Relaxed structures from a DFT study of Co substituting for Al at the coincidence interface of NiAl(110) with O-terminated α-quartz SiO2(0001)

They can include metastable forms and reference structures, such as a clean host or a free molecule. Learned potentials proposed many of the starting structures, and made any amorphous part.

A periodic cell (Al91CoNi92O96Si40, net moment 2.7 μB), relaxed in r2SCAN with the first 54 atoms held:
320
Lattice="8.5906 0 0 0 20.2483 0 -0.2055 -1.1179 22.9978" pbc="T T T"
Al 0.323 1.729 0.011
Al 5.979 9.548 0.025
Al 0.394 13.598 -0.001
Ni 4.376 11.595 0.145
Ni 4.623 15.631 0.084
Ni 7.573 15.771 0.084
Al 6.074 5.73 0.183
Ni 1.766 19.882 0.2
Ni 4.412 19.917 0.238
Ni 7.407 20.069 0.189
Ni 7.306 3.6 0.286
Ni 2.131 4.267 0.263
Ni 1.568 7.398 0.301
Ni 7.726 11.599 0.334
Ni 4.506 3.777 0.377
Ni 7.671 7.635 0.387
Ni 3.167 9.546 0.438
Ni 1.755 11.624 0.533
O 2.204 10.683 20.132
Si 1.721 12.199 20.113
Si 6.151 -0.818 20.418
Si 1.805 7.101 20.401
Si 5.924 9.851 20.381
Si 6.051 14.707 20.443
Si 1.688 17.089 20.406
Si 5.831 4.633 20.533
Si 1.35 2.234 20.606
O 5.475 0.411 21.19
O 1.165 8.38 21.202
O 6.087 8.532 21.294
O 2.344 15.921 21.348
O 1.01 3.581 21.419
O 5.422 11.062 21.354
O 6.557 13.489 21.383
O 5.229 15.69 21.448
O 6.41 18.176 21.432
O 2.326 6.003 21.451
Al 2.36 9.73 21.535
O 0.728 17.831 21.503
O 6.87 3.853 21.569
O 1.46 12.817 21.64
O 1.416 0.973 21.668
O 4.889 5.296 21.715
Al -0.101 4.444 22.546
Al 3.287 5 22.596
Al 5.874 12.322 22.563
Al 5.809 16.915 22.613
Al 5.644 0.659 22.918
Al 0.334 8.46 22.94
Al 3.006 16.685 22.894
Al 0.069 16.781 22.876
Al 2.833 0.674 22.972
Al 2.891 12.56 22.989
Ni 1.487 14.754 22.977
Ni 4.699 13.732 1.823
Ni 4.663 17.79 1.834
Ni 7.372 17.812 1.766
Ni 7.426 13.737 1.921
Al 3.178 15.745 1.944
Ni 1.738 17.769 1.905
Ni 7.423 1.649 2.008
Al 0.363 3.654 2.035
Al 0.325 15.735 1.97
Al 6.058 15.759 1.98
Al 0.267 19.821 2.047
Ni 1.721 1.556 2.065
Ni 4.569 1.607 2.077
Ni 4.497 5.672 2.067
Ni 7.556 5.653 2.067
Al 6.009 7.649 2.085
Al 3.2 7.735 2.055
Ni 7.481 9.664 2.059
Al 6.047 11.71 2.067
Ni 1.758 13.708 2.096
Al 3.128 19.814 2.125
Al 6.003 19.862 2.063
Al 6.002 3.66 2.203
Ni 1.768 5.702 2.183
Ni 4.722 9.709 2.191
Al 3.269 11.689 2.25
Al 3.116 3.592 2.251
Al 0.372 7.699 2.267
Ni 1.692 9.722 2.313
Al 0.284 11.718 2.318
Al 0.267 17.768 3.915
Al 3.19 17.772 3.94
Ni 1.753 15.747 3.951
Ni 4.628 15.772 3.993
Ni 7.45 15.752 4.011
Al 6.039 17.789 3.964
Al 0.281 1.592 4.093
Al 3.141 1.58 4.137
Al 6.037 1.592 4.113
Ni 7.494 3.618 4.113
Al 0.318 5.643 4.144
Al 6.035 5.636 4.109
Ni 7.443 7.647 4.108
Ni 4.609 7.651 4.082
Al 3.22 13.746 4.078
Al 0.297 13.75 4.111
Al 6.032 13.751 4.052
Ni 1.685 19.809 4.071
Ni 4.609 19.804 4.074
Ni 7.454 19.811 4.073
Ni 1.683 3.612 4.18
Ni 4.593 3.61 4.169
Al 3.165 5.642 4.167
Ni 1.8 7.682 4.169
Al 0.288 9.701 4.217
Al 3.215 9.696 4.2
Al 6.068 9.687 4.162
Ni 1.776 11.717 4.24
Ni 4.666 11.713 4.215
Ni 7.422 11.744 4.217
Ni 1.72 17.796 5.875
Al 0.363 15.744 6.038
Al 3.137 15.756 6.03
Ni 4.554 17.8 5.991
Ni 7.514 17.756 5.969
Ni 4.614 1.609 6.137
Ni 7.49 5.648 6.141
Al 6.033 7.651 6.133
Ni 1.77 13.714 6.149
Al 6.033 15.784 6.08
Al 0.296 19.816 6.111
Al 3.134 19.832 6.077
Al 6.04 19.784 6.107
Ni 1.681 1.591 6.185
Ni 7.476 1.582 6.176
Al 0.3 3.626 6.215
Al 3.126 3.611 6.169
Al 6.069 3.605 6.179
Ni 4.612 5.607 6.156
Ni 1.715 5.665 6.182
Al 0.312 7.681 6.159
Al 3.2 7.666 6.156
Ni 1.748 9.718 6.219
Ni 4.638 9.687 6.22
Ni 7.463 9.695 6.179
Al 0.295 11.728 6.244
Al 3.211 11.72 6.218
Al 6.052 11.743 6.244
Ni 4.619 13.754 6.152
Ni 7.458 13.756 6.172
Al 0.361 17.784 7.942
Al 3.073 17.803 7.936
Co 6.042 17.759 7.944
Ni 4.472 15.806 8.041
Ni 7.608 15.777 8.03
Al 3.159 1.572 8.104
Ni 4.543 3.602 8.143
Al 3.16 5.642 8.144
Al 6.085 5.628 8.11
Ni 1.79 7.69 8.13
Ni 7.442 7.681 8.128
Ni 4.545 19.775 8.057
Ni 7.482 19.795 8.139
Al 6.039 1.524 8.157
Al 0.281 1.578 8.24
Al 0.285 5.691 8.229
Ni 4.608 7.66 8.156
Al 0.289 9.702 8.2
Al 3.193 9.687 8.193
Al 6.072 9.705 8.173
Al 0.363 13.739 8.158
Al 3.219 13.737 8.195
Al 5.964 13.847 8.239
Ni 1.723 19.843 8.221
Ni 1.725 3.624 8.301
Ni 7.547 3.612 8.27
Ni 1.801 11.737 8.264
Ni 4.633 11.713 8.268
Ni 1.782 15.715 8.283
Ni 7.394 11.786 8.355
Ni 4.535 17.768 9.723
Ni 6.077 15.88 9.817
Ni 7.499 17.854 9.77
Ni 4.558 1.596 10.001
Ni 1.777 5.654 10.028
Ni 4.667 5.705 9.964
Ni 4.677 9.652 10.025
Ni 7.492 13.825 9.95
Ni 1.69 17.819 9.957
Ni 1.839 1.594 10.056
Ni 7.371 1.654 10.143
Al 5.969 3.611 10.076
Ni 7.395 5.605 10.144
Ni 0.327 7.637 10.058
Ni 7.453 9.609 10.095
Ni 1.719 9.716 10.053
Ni 1.8 13.66 10.111
Al 6.084 7.67 10.223
Ni 5.914 19.735 10.167
Al 0.137 -0.369 10.343
Al 0.305 11.76 10.324
Al 0.247 15.882 10.305
Al 3.301 -0.496 10.429
Al 3.137 7.68 10.417
Al 3.256 11.622 10.35
Al 3.29 15.837 10.364
Al 3.248 3.678 10.498
Al 0.392 3.591 10.607
Al 6.042 11.738 10.569
O 4.567 12.356 11.626
O 3.153 14.549 11.648
Al 6.008 17.556 11.63
O 7.634 11.31 11.699
O 0.173 15.339 12.003
Al 5.537 0.897 12.087
Al 0.939 8.037 12.207
Al 1.356 18.372 12.179
O 0.312 -0.418 12.31
O 3.635 4.146 12.27
O 0.646 4.187 12.309
Al 5.266 5.394 12.287
O 7.073 5.593 12.3
O 2.766 7.958 12.293
O 7.108 1.451 12.646
Si 3.941 13.519 12.649
O 2.901 19.204 12.559
O 4.619 17.181 12.657
O 7.232 17.392 12.865
O 0.467 9.434 13.096
O 4.454 1.724 13.163
Si 8.352 5.188 13.18
O 4.987 6.849 13.161
Si 8.15 10.735 13.179
Si 8.197 16.189 13.22
Si 8.276 0.66 13.385
Si 4.023 18.422 13.434
Si 4.012 3.182 13.525
Si 3.826 7.833 13.543
O 5.123 14.287 13.472
O 0.629 6.609 13.692
O 2.955 12.725 13.699
O 0.985 17.229 13.671
O 5.234 19.508 13.737
O 0.403 11.967 13.825
O 0.794 1.692 13.937
O 5.297 4.188 13.951
O 4.419 9.273 13.99
O 6.809 10.406 13.994
O 7.552 15.196 14.334
O 7.8 4.593 14.601
O 7.651 -0.167 14.652
O 2.925 3.096 14.712
Si 1.762 12.183 14.686
O 2.987 7.189 14.769
Si 6.082 14.6 14.758
O 3.304 17.896 14.794
Si 5.709 9.661 14.889
Si 6.156 -0.587 15.097
Si 1.817 17.378 15.125
Si 1.73 2.101 15.183
Si 6.324 4.404 15.229
Si 1.456 6.943 15.16
O 2.039 10.773 15.457
O 6.245 13.198 15.538
O 6.294 8.319 15.593
O 1.708 15.908 15.693
O 2.225 0.703 15.822
O 0.942 8.315 15.842
O 1.516 13.298 15.831
O 5.44 15.695 15.772
O 6.135 18.26 15.86
O 5.467 0.564 15.982
O 5.85 5.711 16.032
O 5.286 10.727 16.014
O 6.228 3.09 16.129
O 1.403 5.656 16.115
O 1.156 18.489 16.072
O 0.974 2.978 16.316
Si 1.546 9.671 16.554
Si 5.73 12.139 16.649
Si 6.06 7.173 16.705
Si 1.57 14.649 16.693
Si 5.755 16.958 16.74
Si 1.711 -0.434 16.849
Si 5.677 1.821 16.964
Si 1.237 4.37 17.095
O 2.83 9.265 17.44
O 4.397 12.66 17.385
O 0.362 10.265 17.484
O 0.2 14.773 17.543
O 4.256 2.204 17.633
O 7.39 7.073 17.629
O 4.761 7.5 17.595
O 2.878 14.739 17.632
O 4.408 17.211 17.609
O 2.984 -0.816 17.748
O 0.464 0.117 17.689
O 6.929 11.945 17.692
O 7.057 16.721 17.67
O -0.117 4.641 17.948
O 2.577 4.223 18.024
O 6.759 1.431 18.073
Si 3.863 8.547 18.444
Si 3.843 13.736 18.443
Si 8.052 11.14 18.512
Si 8.145 15.89 18.525
Si 3.873 18.388 18.596
Si 3.602 3.174 18.746
Si 7.951 5.99 18.687
Si 8.043 0.757 18.761
O 0.807 16.748 19.087
O 4.816 9.604 19.201
O 0.371 12.282 19.234
O 5.109 14.419 19.159
O 5.209 19.067 19.155
O 0.651 6.566 19.433
O 0.186 1.957 19.541
O 4.848 3.885 19.506
O 3.048 7.688 19.555
O 7.329 10.214 19.624
O 2.929 13.098 19.584
O 6.74 5.652 19.697
O 7.592 -0.4 19.783
O 2.768 2.323 19.834
O 7.418 15.316 19.835
O 2.961 17.908 19.834

A periodic cell (Al91CoNi92O96Si40, net moment 2.8 μB), relaxed in r2SCAN with the first 54 atoms held:
320
Lattice="8.5906 0 0 0 20.2483 0 -0.2055 -1.1179 22.9978" pbc="T T T"
Al 0.323 1.729 0.011
Al 5.979 9.548 0.025
Al 0.394 13.598 -0.001
Ni 4.376 11.595 0.145
Ni 4.623 15.631 0.084
Ni 7.573 15.771 0.084
Al 6.074 5.73 0.183
Ni 1.766 19.882 0.2
Ni 4.412 19.917 0.238
Ni 7.407 20.069 0.189
Ni 7.306 3.6 0.286
Ni 2.131 4.267 0.263
Ni 1.568 7.398 0.301
Ni 7.726 11.599 0.334
Ni 4.506 3.777 0.377
Ni 7.671 7.635 0.387
Ni 3.167 9.546 0.438
Ni 1.755 11.624 0.533
O 2.204 10.683 20.132
Si 1.721 12.199 20.113
Si 6.151 -0.818 20.418
Si 1.805 7.101 20.401
Si 5.924 9.851 20.381
Si 6.051 14.707 20.443
Si 1.688 17.089 20.406
Si 5.831 4.633 20.533
Si 1.35 2.234 20.606
O 5.475 0.411 21.19
O 1.165 8.38 21.202
O 6.087 8.532 21.294
O 2.344 15.921 21.348
O 1.01 3.581 21.419
O 5.422 11.062 21.354
O 6.557 13.489 21.383
O 5.229 15.69 21.448
O 6.41 18.176 21.432
O 2.326 6.003 21.451
Al 2.36 9.73 21.535
O 0.728 17.831 21.503
O 6.87 3.853 21.569
O 1.46 12.817 21.64
O 1.416 0.973 21.668
O 4.889 5.296 21.715
Al -0.101 4.444 22.546
Al 3.287 5 22.596
Al 5.874 12.322 22.563
Al 5.809 16.915 22.613
Al 5.644 0.659 22.918
Al 0.334 8.46 22.94
Al 3.006 16.685 22.894
Al 0.069 16.781 22.876
Al 2.833 0.674 22.972
Al 2.891 12.56 22.989
Ni 1.487 14.754 22.977
Ni 4.699 13.734 1.825
Ni 4.661 17.791 1.837
Ni 7.375 17.813 1.772
Ni 7.426 13.739 1.918
Al 3.175 15.745 1.941
Ni 1.737 17.77 1.904
Ni 7.423 1.65 2.008
Al 0.364 3.655 2.035
Al 0.329 15.736 1.969
Al 6.058 15.761 1.977
Al 0.269 19.822 2.047
Ni 1.721 1.559 2.066
Ni 4.568 1.609 2.077
Ni 4.497 5.674 2.068
Ni 7.558 5.652 2.066
Al 6.01 7.649 2.084
Al 3.201 7.736 2.056
Ni 7.483 9.664 2.054
Al 6.047 11.712 2.068
Ni 1.758 13.706 2.098
Al 3.125 19.815 2.124
Al 6.003 19.863 2.063
Al 6.002 3.661 2.204
Ni 1.769 5.703 2.182
Ni 4.722 9.709 2.186
Al 3.117 3.594 2.252
Al 0.372 7.7 2.267
Ni 1.695 9.724 2.317
Al 0.284 11.719 2.319
Al 3.271 11.69 2.252
Al 0.27 17.769 3.919
Al 3.188 17.772 3.941
Al 6.033 13.748 4.048
Ni 1.753 15.748 3.957
Ni 4.622 15.772 3.979
Ni 7.457 15.752 4.001
Al 6.039 17.79 3.964
Al 0.281 1.594 4.093
Al 3.142 1.582 4.138
Al 6.037 1.595 4.112
Ni 7.495 3.621 4.114
Al 0.32 5.645 4.145
Al 6.035 5.638 4.109
Ni 7.441 7.649 4.109
Ni 4.611 7.654 4.083
Al 0.299 13.749 4.115
Al 3.222 13.745 4.081
Ni 1.687 19.81 4.076
Ni 4.6 19.806 4.066
Ni 7.46 19.811 4.067
Ni 1.684 3.612 4.181
Ni 4.593 3.612 4.171
Al 3.165 5.643 4.168
Ni 1.803 7.682 4.167
Al 0.285 9.701 4.218
Al 3.221 9.697 4.206
Al 6.07 9.688 4.154
Ni 1.777 11.717 4.237
Ni 4.671 11.712 4.221
Ni 7.42 11.746 4.219
Ni 1.723 17.795 5.885
Al 0.358 15.745 6.045
Al 3.143 15.756 6.034
Al 6.036 15.762 6.048
Ni 4.572 17.798 6
Ni 7.494 17.759 5.983
Ni 4.607 1.613 6.144
Ni 7.487 5.652 6.14
Al 6.03 7.659 6.136
Al 0.295 19.811 6.114
Al 3.137 19.827 6.082
Al 6.035 19.812 6.081
Ni 1.681 1.59 6.183
Ni 7.484 1.584 6.181
Al 0.301 3.631 6.215
Al 3.126 3.616 6.171
Al 6.07 3.605 6.179
Ni 4.616 5.608 6.155
Ni 1.718 5.664 6.186
Al 0.317 7.676 6.155
Al 3.199 7.665 6.158
Ni 1.742 9.718 6.215
Ni 4.643 9.679 6.213
Ni 7.469 9.682 6.17
Al 0.298 11.726 6.238
Al 3.214 11.716 6.218
Ni 1.776 13.714 6.155
Ni 4.623 13.744 6.155
Ni 7.459 13.746 6.176
Al 6.059 11.718 6.257
Ni 4.488 15.791 8.031
Ni 7.597 15.766 8.03
Al 0.361 17.778 7.957
Al 3.083 17.799 7.956
Al 6.034 17.763 7.963
Al 3.15 1.587 8.108
Ni 4.541 3.608 8.145
Al 6.088 5.625 8.11
Al 3.164 5.658 8.148
Ni 1.784 7.697 8.138
Ni 7.435 7.69 8.114
Ni 4.552 19.791 8.056
Ni 7.469 19.797 8.133
Al 6.042 1.534 8.156
Al 0.287 1.584 8.241
Al 0.277 5.704 8.228
Ni 4.618 7.669 8.16
Al 0.274 9.704 8.192
Al 3.194 9.685 8.17
Co 6.086 9.703 8.169
Al 0.364 13.726 8.159
Al 3.229 13.711 8.201
Al 5.971 13.84 8.241
Ni 1.724 19.84 8.225
Ni 1.723 3.642 8.304
Ni 7.551 3.613 8.273
Ni 1.796 11.725 8.258
Ni 4.657 11.689 8.281
Ni 1.787 15.7 8.29
Ni 7.399 11.784 8.355
Ni 6.077 15.842 9.849
Ni 4.552 17.76 9.763
Ni 7.472 17.833 9.792
Ni 4.562 1.589 9.998
Ni 1.767 5.671 10.029
Ni 4.67 5.706 9.964
Ni 1.722 9.712 10.039
Ni 4.66 9.656 9.984
Ni 7.498 13.823 9.956
Ni 1.689 17.813 9.955
Ni 1.835 1.593 10.058
Ni 7.377 1.648 10.144
Al 5.968 3.607 10.076
Ni 7.394 5.598 10.148
Ni 0.3 7.649 10.055
Ni 7.454 9.639 10.101
Ni 1.803 13.655 10.111
Al 6.097 7.674 10.2
Ni 5.924 19.732 10.171
Al 0.131 -0.385 10.341
Al 0.31 11.77 10.326
Al 0.25 15.876 10.316
Al 3.299 -0.495 10.425
Al 3.148 7.69 10.417
Al 3.257 11.613 10.353
Al 3.298 15.816 10.352
Al 3.246 3.678 10.491
Al 0.394 3.59 10.607
Al 6.043 11.772 10.55
O 4.572 12.351 11.624
O 3.156 14.542 11.65
O 7.633 11.267 11.684
Al 6.007 17.519 11.661
O 0.193 15.345 12.018
Al 5.539 0.892 12.088
Al 0.933 8.027 12.203
Al 1.367 18.368 12.179
O 0.317 -0.425 12.309
O 3.633 4.146 12.263
O 0.647 4.186 12.31
Al 5.27 5.397 12.283
O 7.076 5.593 12.304
O 2.759 7.948 12.291
O 7.114 1.447 12.638
Si 3.947 13.515 12.649
O 2.91 19.209 12.551
O 4.613 17.175 12.687
O 7.233 17.382 12.894
O 0.473 9.42 13.104
O 4.459 1.727 13.16
Si 8.353 5.184 13.183
O 4.988 6.854 13.153
Si 8.152 10.719 13.175
Si 8.209 16.185 13.235
Si 8.281 0.656 13.38
Si 4.024 18.432 13.441
Si 4.011 3.184 13.52
Si 3.822 7.831 13.539
O 5.13 14.28 13.473
O 0.63 6.604 13.693
O 2.958 12.719 13.697
O 0.993 17.236 13.679
O 5.24 19.517 13.732
O 0.404 11.96 13.807
O 0.798 1.691 13.932
O 5.295 4.191 13.947
O 4.416 9.272 13.987
O 6.81 10.399 13.992
O 7.563 15.185 14.344
O 7.799 4.589 14.602
O 7.654 -0.164 14.651
O 2.926 3.095 14.708
Si 1.759 12.182 14.678
O 2.989 7.186 14.767
Si 6.087 14.597 14.761
O 3.301 17.928 14.807
Si 5.706 9.657 14.886
Si 6.161 -0.585 15.096
Si 1.82 17.387 15.134
Si 1.731 2.1 15.18
Si 6.321 4.403 15.227
Si 1.458 6.941 15.159
O 2.031 10.775 15.457
O 6.245 13.195 15.543
O 6.29 8.316 15.591
O 1.722 15.913 15.694
O 2.223 0.701 15.819
O 0.945 8.312 15.843
O 1.507 13.303 15.816
O 5.443 15.694 15.77
O 6.137 18.259 15.854
O 5.468 0.561 15.985
O 5.848 5.709 16.031
O 5.284 10.724 16.01
O 6.223 3.088 16.124
O 1.404 5.654 16.114
O 1.15 18.488 16.087
O 0.975 2.977 16.314
Si 1.546 9.67 16.554
Si 6.058 7.17 16.704
Si 5.729 12.134 16.65
Si 1.571 14.649 16.687
Si 5.755 16.959 16.737
Si 1.71 -0.431 16.853
Si 5.675 1.82 16.964
Si 1.237 4.369 17.094
O 2.833 9.267 17.437
O 4.398 12.653 17.39
O 0.363 10.26 17.488
O 0.201 14.777 17.535
O 4.253 2.203 17.632
O 7.389 7.071 17.627
O 4.761 7.498 17.596
O 2.877 14.73 17.628
O 4.407 17.215 17.603
O 0.463 0.126 17.69
O 6.93 11.938 17.692
O 7.056 16.723 17.671
O 2.983 -0.81 17.753
O -0.117 4.64 17.947
O 2.576 4.223 18.025
O 6.757 1.436 18.075
Si 3.863 8.547 18.443
Si 3.843 13.732 18.444
Si 8.053 11.137 18.514
Si 8.145 15.891 18.523
Si 3.872 18.39 18.595
Si 3.601 3.173 18.746
Si 7.952 5.989 18.686
Si 8.041 0.761 18.762
O 0.806 16.748 19.088
O 4.818 9.604 19.2
O 0.372 12.282 19.232
O 5.108 14.419 19.159
O 5.21 19.066 19.155
O 0.651 6.565 19.432
O 0.183 1.96 19.544
O 4.848 3.885 19.506
O 3.047 7.69 19.554
O 7.331 10.213 19.628
O 2.93 13.098 19.587
O 6.741 5.651 19.697
O 7.591 -0.399 19.782
O 2.768 2.322 19.834
O 7.418 15.313 19.831
O 2.962 17.906 19.832

A slab (Al91CoNi92O96Si40, net moment 3.4 μB), relaxed in r2SCAN with the first 54 atoms held:
320
Lattice="8.5906 0 0 0 20.2483 0 0 0 36.5" pbc="T T F"
Si 1.721 12.199 15.049
O 2.204 10.683 15.067
Si 1.805 7.101 15.336
Si 5.924 9.851 15.316
Si 1.688 17.089 15.341
Si 6.051 14.707 15.378
Si 6.151 19.43 15.353
Si 1.35 2.234 15.541
Si 5.831 4.633 15.468
O 5.475 0.411 16.125
O 1.165 8.38 16.137
O 6.087 8.532 16.229
O 5.422 11.062 16.289
O 6.557 13.489 16.318
O 2.344 15.921 16.283
O 1.01 3.581 16.354
O 2.326 6.003 16.386
O 5.229 15.69 16.383
O 0.728 17.831 16.438
O 6.41 18.176 16.367
O 6.87 3.853 16.504
Al 2.36 9.73 16.47
O 1.416 0.973 16.603
O 4.889 5.296 16.65
O 1.46 12.817 16.575
Al 8.49 4.444 17.481
Al 3.287 5 17.531
Al 5.874 12.322 17.498
Al 5.809 16.915 17.548
Al 3.006 16.685 17.829
Al 0.069 16.781 17.811
Al 0.117 0.612 17.944
Al 2.833 0.674 17.907
Al 5.644 0.659 17.853
Al 0.334 8.46 17.875
Al 0.188 12.48 17.932
Al 2.891 12.56 17.924
Ni 1.487 14.754 17.912
Al 5.774 8.43 17.958
Ni 4.417 14.513 18.017
Ni 7.367 14.653 18.017
Al 5.869 4.613 18.116
Ni 4.17 10.477 18.078
Ni 1.561 18.764 18.133
Ni 7.201 18.951 18.122
Ni 7.101 2.482 18.219
Ni 1.925 3.15 18.195
Ni 1.363 6.28 18.234
Ni 4.206 18.799 18.171
Ni 4.3 2.659 18.31
Ni 7.466 6.517 18.319
Ni 7.521 10.481 18.267
Ni 2.962 8.428 18.371
Ni 1.549 10.507 18.466
O 3.619 18.619 6.503
O 4.514 12.817 6.594
O 8.093 16.004 6.605
O 0.291 10.148 6.721
O 0.008 0.393 6.843
O 4.614 2.853 6.846
O 8.558 5.291 6.85
O 4.348 7.27 6.87
O 5.251 11.876 7.677
O 0.923 4.362 7.767
O 5.014 16.924 7.786
O 0.911 19.724 7.816
O 5.274 1.83 7.908
O 0.965 9.303 7.918
Si 7.527 16.323 8.049
Si 3.85 18.122 8.016
O 5.217 6.63 8.069
Si 4.05 12.869 8.143
Si 8.335 10.337 8.232
O 6.293 17.476 8.17
Si 8.287 0.369 8.429
Si 4.067 2.82 8.366
Si 8.297 5.2 8.441
Si 3.971 7.627 8.402
O 2.628 12.287 8.579
O 6.916 9.771 8.677
O 6.962 14.954 8.742
O 2.58 17.402 8.698
O 2.622 2.279 8.757
O 7.056 4.423 9.072
O 2.669 7.04 9.105
O 4.365 9.041 9.066
O 0.115 11.643 9.105
O 4.423 14.099 9.107
O 8.554 17.043 9.089
O 4.404 19.228 9.07
O 7.016 19.92 9.058
O 0.129 1.6 9.384
O 4.447 3.98 9.424
O 0.092 6.423 9.422
Si 5.734 9.573 9.749
Si 1.529 12.128 9.747
Si 5.807 14.618 9.796
Si 1.383 17.335 9.763
Si 5.695 19.639 9.929
Si 1.565 2.074 9.953
Si 5.846 4.387 10.13
Si 1.427 6.998 10.13
O 5.404 10.954 10.512
O 1.347 13.518 10.524
O 1.287 18.725 10.611
O 5.352 0.793 10.682
O 1.102 8.476 10.689
O 5.47 15.914 10.69
O 1.328 3.46 10.763
O 5.669 5.838 10.815
O 6.234 8.462 10.814
O 2.006 10.987 10.79
O 6.307 13.433 10.781
O 1.713 16.149 10.815
O 2.147 0.958 10.963
O 6 18.516 11.058
O 6.157 3.275 11.268
O 1.823 5.999 11.356
Si 1.655 9.666 11.636
Si 5.829 12.111 11.555
Si 1.589 14.736 11.551
Si 6.063 7.13 11.69
Si 5.788 17.074 11.746
Si 1.777 19.813 11.689
Si 5.725 1.824 11.849
Si 1.515 4.524 11.953
O 3.014 9.156 12.33
O 2.978 14.537 12.371
O 7.461 6.893 12.469
O 7.064 11.631 12.46
O 4.531 12.421 12.476
O 0.285 14.746 12.534
O 3.07 19.315 12.512
O 7.151 16.767 12.577
O 4.381 2.006 12.743
O 0.517 10.003 12.728
O 4.487 17.105 12.73
O 0.58 20.117 12.729
O 6.928 1.28 12.767
O 0.125 4.592 12.814
O 4.873 7.339 12.763
O 2.749 4.113 12.926
Si 3.886 13.626 13.338
Si 3.948 8.472 13.431
Si 8.174 15.881 13.443
Si 8.122 11.023 13.493
Si 3.876 18.368 13.533
Si 8.121 0.66 13.641
Si 8.047 5.869 13.561
Si 3.683 3.058 13.72
O 0.822 16.733 14.042
O 4.851 9.607 14.132
O 5.102 14.36 14.114
O 5.176 19.108 14.118
O 0.359 12.251 14.18
O 0.23 1.899 14.435
O 0.664 6.548 14.374
O 4.874 3.826 14.5
O 2.901 13.115 14.5
O 6.825 5.527 14.576
O 3.068 7.731 14.569
O 7.354 10.218 14.66
O 7.587 19.859 14.744
O 2.796 2.309 14.84
O 7.402 15.331 14.755
O 2.925 17.975 14.787
Ni 7.178 16.689 19.721
Ni 4.48 12.614 19.768
Ni 7.213 12.614 19.827
Ni 4.452 16.677 19.782
Ni 7.22 0.532 19.924
Al 0.12 14.62 19.905
Al 2.964 14.635 19.874
Al 5.851 14.644 19.902
Ni 1.525 16.651 19.85
Ni 1.516 0.436 19.986
Ni 4.361 0.492 19.991
Al 0.158 2.539 19.958
Ni 7.341 4.53 20.019
Ni 4.297 4.556 20.012
Al 5.811 6.529 20.038
Al 2.989 6.613 20.007
Ni 7.272 8.548 19.999
Al 5.836 10.588 19.981
Ni 1.553 12.591 20.021
Al 0.062 18.697 19.988
Al 5.801 18.74 19.991
Al 5.795 2.546 20.125
Ni 1.556 4.577 20.136
Ni 4.518 8.58 20.13
Al 2.92 18.687 20.06
Al 2.913 2.478 20.174
Al 0.156 6.572 20.217
Ni 1.48 8.594 20.248
Al 0.077 10.595 20.238
Al 3.061 10.557 20.169
Ni 1.546 14.634 21.892
Ni 7.241 14.641 21.926
Ni 4.416 14.656 21.898
Al 0.067 16.653 21.903
Al 2.977 16.654 21.91
Al 5.835 16.669 21.914
Al 0.067 0.47 21.996
Al 2.955 0.456 22.043
Al 5.824 0.472 22.019
Ni 7.281 2.498 22.019
Al 0.08 12.637 22.015
Al 3.02 12.632 21.996
Al 5.82 12.633 21.955
Ni 1.486 18.68 22.02
Ni 4.411 18.672 21.999
Ni 7.239 18.687 22.012
Ni 1.481 2.491 22.081
Ni 4.392 2.498 22.082
Al 0.101 4.527 22.109
Al 2.965 4.53 22.115
Al 5.829 4.52 22.064
Ni 4.409 6.538 22.052
Ni 7.23 6.523 22.095
Ni 1.587 6.557 22.137
Al 2.998 8.568 22.135
Al 5.864 8.56 22.108
Ni 1.571 10.608 22.138
Ni 4.457 10.594 22.111
Ni 7.202 10.62 22.108
Al 0.076 8.571 22.159
Ni 1.536 16.664 23.913
Ni 1.503 0.483 24.012
Ni 1.564 12.608 24.029
Ni 7.218 12.627 24.04
Al 0.105 14.641 23.954
Al 2.971 14.646 23.951
Al 5.819 14.654 23.962
Ni 4.411 16.685 23.984
Ni 7.229 16.666 24.007
Al 0.081 18.69 24.022
Al 2.961 18.696 24.008
Al 5.822 18.697 24.047
Ni 4.422 0.478 24.053
Ni 7.235 0.476 24.057
Al 0.082 2.513 24.09
Al 2.954 2.501 24.08
Al 5.84 2.492 24.094
Ni 1.528 4.545 24.134
Ni 4.419 4.499 24.123
Al 2.998 6.545 24.143
Al 5.82 6.533 24.139
Al 0.097 6.55 24.127
Ni 4.423 8.561 24.136
Al 0.093 10.6 24.1
Al 2.989 10.595 24.109
Al 5.837 10.603 24.128
Ni 4.421 12.619 24.092
Ni 7.245 4.53 24.15
Ni 1.535 8.577 24.165
Ni 7.26 8.566 24.159
Al 0.167 16.657 25.934
Al 0.124 0.473 26.006
Al 2.924 0.473 25.987
Al 0.095 12.628 25.994
Ni 1.546 14.621 25.98
Ni 4.363 14.685 25.957
Ni 7.276 14.67 25.951
Al 2.919 16.673 25.964
Ni 1.534 18.696 26.029
Ni 4.351 18.698 26.044
Ni 1.533 2.512 26.088
Ni 4.381 2.475 26.101
Ni 7.272 2.492 26.104
Al 2.969 4.521 26.12
Ni 7.232 6.542 26.141
Ni 1.564 6.565 26.12
Al 2.994 8.582 26.139
Al 5.821 8.575 26.148
Ni 1.529 10.594 26.103
Ni 4.411 10.606 26.096
Ni 7.263 10.606 26.11
Al 2.998 12.619 26.113
Al 5.789 16.681 26.111
Ni 7.278 18.669 26.052
Al 5.831 0.438 26.156
Al 0.11 4.549 26.155
Al 5.814 4.479 26.191
Ni 4.406 6.548 26.198
Al 0.098 8.545 26.193
Al 5.781 12.699 26.207
Ni 1.554 0.484 27.949
Ni 4.203 0.469 27.949
Ni 1.483 12.642 27.928
Ni 7.353 12.609 27.944
Ni 4.197 16.615 27.949
Ni 7.452 16.693 27.871
Ni 7.432 0.498 27.968
Ni 1.563 4.485 28.046
Ni 5.872 14.755 27.955
Ni 1.493 16.674 28.027
Ni 7.277 4.49 28.092
Ni 4.333 4.593 28.113
Ni 0.121 6.479 28.096
Ni 1.582 8.639 28.086
Ni 4.397 8.649 28.081
Ni 7.226 8.623 28.105
Al 0.064 14.6 28.054
Al 2.994 14.586 28.072
Ni 5.8 18.654 28.094
Al 0.102 18.76 28.1
Co 5.819 2.356 28.167
Al 0.1 2.503 28.21
Al 3.006 2.52 28.223
Al 0.115 10.647 28.217
Al 5.849 10.64 28.163
Al 2.962 10.675 28.163
Al 3.001 18.674 28.173
Al 2.874 6.585 28.264
Al 5.904 6.59 28.262
Al 5.808 0.251 29.579
Al 5.858 16.702 29.563
Al 5.8 4.048 29.841
Al 0.126 7.998 29.79
Al 0.015 16.663 29.955
